Computed values

4H-silicon carbide, cobalt atom occupying a silicon lattice site (CoSi), 4H polytype, charge -1, spin 2, on the hexagonal site of Si, about Cs symmetry, nucleus: C with 4 Si at 1.88 to 1.89 Å, 4.75 Å from the atom with the most spin, mean of 3 alike / PBEsol on HSE06 geometries (remark: the ground state is unsure; not a gapped ground state in this method) / isotropic ¹³C hyperfine coupling a: 3.37 MHz / axial ¹³C hyperfine coupling b (A∥ = a + 2b): 0.64 MHz / net spin on the atom (in its Voronoi cell): 0.022 electrons
C (carbon) [Fd-3m, #227], magnesium at a substitutional site (MgC), charge -1, spin 1/2, about C3v symmetry, nucleus: C with 3 C at 1.48 to 1.49 Å and 1 Mg at 1.88 Å, with the most spin / PBEsol on HSE06 geometries (remark: not a gapped ground state in this method) / isotropic ¹³C hyperfine coupling a: 26.8 MHz / axial ¹³C hyperfine coupling b (A∥ = a + 2b): 36.5 MHz / net spin on the atom (in its Voronoi cell): 0.297 electrons
diamond cubic silicon, carbon–nitrogen defect pair (C_i–N_i), charge 0, spin 1/2, about Cs symmetry, nucleus: C with 3 Si at 1.79 to 1.84 Å, part of the defect and with the most spin / PBEsol on HSE06 geometries / isotropic ¹³C hyperfine coupling a: 26.1 MHz / axial ¹³C hyperfine coupling b (A∥ = a + 2b): 30.4 MHz / net spin on the atom (in its Voronoi cell): 0.354 electrons
w-aluminum nitride, carbon atom occupying an aluminum lattice site (CAl), charge 0, spin 1/2, about Cs symmetry, nucleus: C with 3 N at 1.48 to 1.49 Å, part of the defect and with the most spin / r2SCAN on HSE06 geometries (remark: in a test radical the isotropic part was over 25% off the all-electron value) / isotropic ¹³C hyperfine coupling a: 180 MHz / axial ¹³C hyperfine coupling b (A∥ = a + 2b): 80.1 MHz